According to PBEsol ΔSCF on r2SCAN geometries, Li on Zn's site next to interstitial H in InGaZnO4 (P2/m) (Ga and Zn ordered in rows, charge 0, atom: O with 1 H at 1.00 Å, 1 Ga at 1.91 Å, 1 Zn at 2.03 Å and 1 Li at 2.08 Å, 1.0 Å from the defect) (remark: such values missed their lab check) has an O 1s core-level shift relative to the same site in the perfect crystal of 1.20 eV and an O 1s core-level binding energy shift relative to the average over O sites in the perfect crystal of 1.30 eV.
According to PBEsol ΔSCF on r2SCAN+rVV10 geometries, a B atom (bonded to 3 Cl, and to O of the surface) of intact adsorbed BCl3 on amorphous SiO2 with 4.1 OH per nm² (coverage 0.69 per nm²) (remark: not checked against measurements; one small patch, and a learned potential made the glass; the surface is metastable, as it has a lower form) has a B 1s BE shift from B with 3 bonded Cl neighbors in BCl3 vapor of -0.86 eV.